First-principles data

Calculations on the gas-phase oxygen transfer Ru(chd)(CO)2 + N2O → RuO(chd)(CO)2 + N2 (chd: 1,3-cyclohexadiene) with ωB97X-D3(BJ) (remark: a species has a lower, rearranged form) yield a 298 K reaction entropy at 1 bar of 6.7 J/(mol K) and a zero-point energy correction to the reaction enthalpy of -7.5 kJ/mol. With r2SCAN with half a core hole, we obtain for an O atom (neighbours Ga at 1.88 Å (which has 4 O), Zn at 2.03 Å (4 O), Zn at 2.05 Å (4 O); 3.58 Å from the defect) at an O vacancy (charge +2; the missing O was bonded to 1 In and 2 Ga; nearest metals In at 1.8 Å, Ga at 2.1 Å, Ga at 2.9 Å, Zn at 3.2 Å and Ga at 3.3 Å) in amorphous indium gallium zinc oxide with an atomic ratio of In:Ga:Zn = 1:2:1 (broadening of 1 eV, energy axis shifted so the ZnO peak matches experiment) (remark: such values missed their lab check; a learned potential made the glass) an O K-edge absorption threshold (taken at a cross-section of 0.25 Mb) of 532.35 eV, an intensity-weighted mean energy of the O K-edge absorption (528–548 eV) of 538.53 eV, an energy of the 1st of 3 peaks in the oxygen K-edge X-ray absorption spectrum of 534.5 eV, an E_peak (O K-edge XAS, 2nd of 3 peaks) of 537.5 eV and an O K-edge XAS peak energy E_peak (3rd of 3) of 544.1 eV. With HSE06 ΔSCF on r2SCAN+rVV10 geometries, we obtain for an N atom (in C5H9N2, which has no bond to the surface; bonded to 3 C; one of 2 alike) of reacted 1,3-dimethylimidazol-2-ylidene (turned into C5H9N2 (with H from the slab, with no bond to the surface)) on α-cristobalite SiO2(101) surface with 4.9 single silanol groups per nm² (surface coverage 0.61 nm⁻²) (remark: not checked against measurements; other products may be lower) a core-level N 1s binding-energy shift (relative to N bonded to 3 C in gaseous IMe) of 1.95 eV. Calculations on EtCp* → cyclo[C(CH2CH2)CHCHCHCH]* + H* on Ru(10-11) with optB88-vdW//rev-vdW-DF2 (remark: the same calculation in rev-vdW-DF2 missed its lab check) yield an activation barrier relative to the adsorbed reactant of 0.55 eV. With r2SCAN+rVV10, we obtain for a substrate-free HfO2 film 8 cation layers thick, cut parallel to the (-101) plane of the monoclinic P21/c crystal (adsorbate density 1 NH3/35 Å² on each face) (remark: not checked against measurements; sensitive to the arrangement of H) an out-of-plane distance between metal-ion layers 7 and 8, numbered from the termination with the higher vacuum level of 1.852 angstrom. Calculations on 1/2[1-10](111) slip in Cu3Au (Pm-3m) (slip between atomic layers 2.19 Å apart, 2% in-plane biaxial compression) with RPBE on r2SCAN geometries (remark: not checked against measurements) yield an unstable stacking energy, atoms relaxed only perpendicular to the fault plane of 386 mJ/m² and a generalized stacking fault energy (GSFE) at the end of the slip path, relaxed only normal to the fault plane of 96.1 mJ/m². Calculations on S on Ni's site in NiAl (Pm-3m) with r2SCAN + defect scattering theory (remark: not checked against measurements) yield a specific residual resistivity (dilute limit) of 12.8 μΩ cm per at.%. Calculations on oxygen interstitial near the heterointerface of an amorphous SiO2 film on amorphous InGaZnO4 (site in a-InGaZnO4 at 1.1 Å from interface no. 2, bound to 3 In in the +2 state and to 1 Ga plus 2 Zn in the -2 state) with HSE (remark: one site in one model; the glass itself may hold the carrier; the defect moves or rebonds away from this site; not converged with the cell's size; this method missed its lab check) yield a thermodynamic charge-state transition energy (0/-2) measured from the valence band top of amorphous SiO2 of 3.06 eV and a trap level (0/-2) below EC of a-SiO2 of 4.41 eV. Calculations on wurtzite Al0.75Sc0.25N doped with 8.33% Gd on the cation sites (zero stress, one Al32Sc12Gd4N48 special quasirandom structure (SQS)) with r2SCAN+rVV10 yield an average Bader charge of Al of 2.49 e, an average Bader charge of Gd of 1.86 e, an average Bader charge of Sc of 1.88 e and an average Bader charge of N of -2.29 e. With r2SCAN+rVV10, we obtain for the reaction Hf(NMe2)4 → Hf(NMe2)3* + NMe2* (opening one of the surface's Si-N bonds; Hf(NMe2)4 = tetrakis(dimethylamido)hafnium) on amorphous Si3N4 surface with 4.3 F atoms and 4.3 NH groups per nm² (lateral cell area: 1.16 nm²) (remark: its edge-sharing tetrahedra may be unusually reactive; one patch of a glass that a learned potential made; the slab has a lower form) a length of the new Hf-N bond in the product of 2.07 angstrom and a length of the new N-Si bond in the product of 1.71 angstrom. With HSE, we obtain for Fe_Ti in rutile (TiO2) (charge +1, spin 3/2, about C2v symmetry, nucleus: O with 3 Ti at 1.93 to 1.98 Å, 3.49 Å from the atom with the most spin, mean of 2 alike) (remark: this charge is never the stable one; the ground state is unsure) a ¹⁷O principal hyperfine coupling constant (smallest in magnitude) of 0.28 MHz, an intermediate-magnitude principal value of the ¹⁷O hyperfine tensor of -0.40 MHz, a ¹⁷O principal hyperfine coupling constant (largest in magnitude) of -1.20 MHz and a core spin-polarisation contribution to A_iso(¹⁷O) of 0.22 MHz. With r2SCAN+rVV10, we obtain for tetragonal (P42/nmc) Hf0.5Zr0.5O2:Mg with Mg at a cation-site fraction of 6.25% and compensating V_O at an O-site fraction of 3.12% (Hf15Zr15Mg2O62 SQS supercell, one configuration, matched to the polar phase's (111) plane at 0% biaxial strain, own lowest-energy orientation) (remark: not checked against measurements; the tetragonal cell is distorted, and is tetragonal only on average) an average high-frequency dielectric constant ε∞ of 4.78. With PBE0-D3(BJ)//ωB97X-D3(BJ), we obtain for the gas-phase dissociative ionization e⁻ + RuCpCl(CO) → RuCp(CO)⁺ + Cl + 2 e⁻ (remark: not checked against measurements) a thermochemical threshold at 0 K of 10.53 eV. With r²SCAN, we obtain for La_Ca in CaF2 (Fm-3m) (charge state +1) (remark: such values missed their lab check, which had only other elements) an initial-state F 1s core-level shift (CLS) in binding energy vs. pristine bulk, mean over 8 atoms 2.4 Å from the defect centre of 1.14 eV and an initial-state Ca 2p core-level shift (CLS) in binding energy vs. pristine bulk, mean over 7 atoms 3.9 Å from the defect centre of 0.53 eV. With r²SCAN, we obtain for an extra Bi atom in fluorosilicate glass (SiOF) with 7% F (charge +3, mean over cells' lowest sites) (remark: the glass is a bond-switching model) a Bader partial charge of bismuth of 2.15 e and a total spin moment M_tot of 0 μB. Calculations on the reaction SiH2Cl2* → SiHCl2* + H* on Ni/Si-terminated NiSi(111) precovered with 1.9 acac per nm² (1.54 nm² cell, acac: acetylacetonate) with r2SCAN+rVV10//rev-vdW-DF2 (remark: not checked against measurements) yield an energy change of the surface reaction, each species adsorbed on its own of -1.06 eV. With transition-state theory on rev-vdW-DF2//r2SCAN+rVV10, we obtain for the reaction Hf(OiPr)4 → C12H27HfO4* + H* (by C-H scission; Hf(OiPr)4 = tetraisopropoxohafnium) at a full inhibitor layer of butanethiol (bound by BuSH → C4H9* + S* + ½ H2; 2.7 per nm²) on W(110) (clean surface) (10 Pa gas pressure, 1.48 nm² cell) (remark: not checked against measurements; an unconfirmed saddle; assumes that the H is carried off; its electronic state is in doubt; with estimated vibrations) a log10(r_net / s⁻¹) per site at 150 °C, competing reactions neglected of -11.3, a log10(r_net / s⁻¹) per site at 250 °C, competing reactions neglected of -10.4 and a log10(r_net / s⁻¹) per site at 350 °C, competing reactions neglected of -9.8. Calculations on Mo(NH)Cl4* → MoNCl4* + H* on the Mo/N-terminated β-Mo2N(001) surface with optB88-vdW//rev-vdW-DF2 (remark: this method puts whole depositions too far uphill) yield an energy change of the surface reaction, each species adsorbed on its own of 0.31 eV. With r2SCAN+rVV10, we obtain for an MFM capacitor at 0 V (ferroelectric: tetragonal P4mm BaTiO3 (001), both electrodes: Pt (001)) (25 cation planes thick, ending in TiO2, fcc Pt strained to fit the film, abrupt single-domain model, planes counted from the interface that the polarization points away from) (remark: not checked against measurements) a polar cation–anion offset (out of plane, cation plane no. 7) of 0.12 angstrom, a polar cation–anion offset (out of plane, cation plane no. 8) of 0.10 angstrom, a polar cation–anion offset (out of plane, cation plane no. 9) of 0.12 angstrom, a polar cation–anion offset (out of plane, cation plane no. 10) of 0.10 angstrom, a polar cation–anion offset (out of plane, cation plane no. 11) of 0.12 angstrom and a polar cation–anion offset (out of plane, cation plane no. 12) of 0.10 angstrom. With harmonic transition-state theory on r2SCAN+rVV10//rev-vdW-DF2, we obtain for the reaction BC* → B* + C* on Si-terminated CoSi2(111) (remark: the same calculation in rev-vdW-DF2 missed its lab check on barriers) a log10(kf/s⁻¹) at 200 °C of -9.3, a log10(kf/s⁻¹) at 300 °C of -5.4 and a log10(kf/s⁻¹) at 400 °C of -2.7. Calculations on the surface step WCl6* + SiH3* → WCl5* + SiH3Cl* on the silicon-terminated (112) face of tetragonal WSi2 with optB88-vdW//rev-vdW-DF2 (remark: this method puts whole depositions too far uphill) yield an energy change of the surface reaction, each species adsorbed on its own of -0.19 eV. Calculations on Ta at the coincidence interface of Ru(0001) with Ta-terminated WC-type TaN(0001) (1 solute per 1.01 nm², 16:13 surface unit cell match, twist angle 13.9°, TaN strain 2.2% and 2.2%) with RPBE (remark: the same calculation in r2SCAN missed its lab check; an idealized interface, with no sites tried inside the TaN; the conductor would break within itself first) yield a ΔW_sep per solute atom (Rice-Wang), solute on the Ru fracture surface, negative for embrittlement of -0.28 eV. With r2SCAN with HSE06 band edges, we obtain for H_P in cubic BP (under the most favourable growth conditions for the dopant, Δμ_H = -0.71 eV and Δμ_P = -0.7 eV relative to the elemental phases) (remark: not checked against measurements) a defect formation energy of the +2 charge state for EF at the valence band edge of 4.16 eV, a defect formation energy of the +1 charge state for EF at the valence band edge of 4.18 eV, a defect formation energy of the 0 charge state for EF at the valence band edge of 4.88 eV, a defect formation energy of the -1 charge state for EF at the valence band edge of 6.29 eV and a formation energy with the Fermi level at midgap of 4.88 eV. Calculations on Pca2₁ HfO2 with 6.25% Si on the cation sites ((001) layer, -3% biaxial strain, one quasi-random Hf30Si2O64 structure, lowest polarization-inversion path found with no constraint on the path, 32 formula units) with HSE06 on r2SCAN+rVV10 geometries yield a calculated band gap (at the transition state) of 6.01 eV. Calculations on the reaction O-H* + MoF6 → O-MoF5* + HF on Cu native-oxide surrogate, Cu2O(100) with 5.6 bridging OH per square nanometer (lateral cell area: 1.43 nm²) with rev-vdW-DF2//r2SCAN+rVV10 (remark: r2SCAN+rVV10 missed its lab check on barriers; a spin crossing wasn't calculated; a structure isn't fully relaxed; an electron probably moves on adsorption; the adsorbed molecule is an ion) yield a surface reaction barrier starting from the adsorbed state of 0.66 eV. With scalar-relativistic r2SCAN, we obtain for the Mg–Ta pair (neutral atoms, isolated) (lowest electronic state found, positive when Ta carries the partial positive charge) an electric dipole moment μ(r = 0.6 Å) of 2.66 D, an electric dipole moment μ(r = 0.7 Å) of 1.99 D, an electric dipole moment μ(r = 0.8 Å) of 2.16 D, an electric dipole moment μ(r = 0.9 Å) of 2.03 D, an electric dipole moment μ(r = 1 Å) of 1.00 D and an electric dipole moment μ(r = 1.1 Å) of 1.68 D. With r2SCAN+rVV10//rev-vdW-DF2, we obtain for Al/Rh-terminated RhAl(110) with adsorbed CH3NC(CH3)NCH2 (remark: the same calculation in rev-vdW-DF2 missed its lab check on binding energies) a harmonic ΔG_ads at 200 °C, 10 Pa of -1.35 eV, a harmonic ΔG_ads at 300 °C, 10 Pa of -1.05 eV and a harmonic ΔG_ads at 400 °C, 10 Pa of -0.75 eV. With GGA-PBEsol, we obtain for Al–vacancy pair on the Hf sublattice in HfAl (Cmcm) (remark: the same calculation in r2SCAN missed its lab check on diffusion in compounds; its lowest form is Al vacancy plus 2 × Al on Hf's site) a defect formation energy (effective), E_f^eff, for the on-stoichiometry crystal at 300 °C of 3.75 eV. Calculations on Mg2Rh (I4/mmm) (relaxed using the r2SCAN functional) with r2SCAN with spin–orbit coupling yield a ⟨vF⟩ of 8.23 ×10⁵ m/s. Calculations on the reaction O-H* + MoO2Cl2 → O-MoO2Cl* + HCl (first ligand exchange) on TiN(111), with a full layer of O in the places of the next N, and H on one O in three (0.93 nm² slab cell) with r2SCAN+rVV10 (remark: not checked against measurements; the path was followed in a higher electronic state) yield an E_ads before reaction (negative = bound) of -1.23 eV. Calculations on the ligand transfer F* + SiCl4 → Cl* + SiFCl3, which hands Cl to a top Al atom (originally bonded to 5 F) on alpha-AlF3 (01-12), 5-fold coordinated site (lateral cell area of 1.92 nm²) with rev-vdW-DF2//r2SCAN+rVV10 (remark: r2SCAN+rVV10 missed its lab check on barriers; the ligand ends on another atom; this method's largest rise lies between other states) yield a largest cumulative energy rise from any state to a later one on the reaction and desorption pathway of 0.38 eV. With transition-state theory on ωB97M(2)//PBE0-D3(BJ), we obtain for the gas-phase reaction GaMe2(OEt) → GaMe2(OH) + C2H4 (remark: not checked against measurements) a log10 of the HPL rate constant k∞ in s⁻¹ at 200 °C of -15.6, a log10 of the HPL rate constant k∞ in s⁻¹ at 300 °C of -10.4 and a log10 of the HPL rate constant k∞ in s⁻¹ at 400 °C of -6.8.